Simulation summary

- P21/c-phase Hf$_{0.5}$Zr$_{0.5}$O$_{2}$ doped with tungsten (6.25% of cation sites), charge-balanced by cation vacancies (3.12% of cation sites), zero pressure, one Zr$_{15}$Hf$_{14}$W$_{2}$O$_{64}$ SQS: r2SCAN+rVV10 ⟨Z*⟩ of W 6.69 e, ⟨Z*⟩ of Hf 5.22 e, ⟨Z*⟩ of Zr 5.30 e, ⟨Z*⟩ of O -2.59 e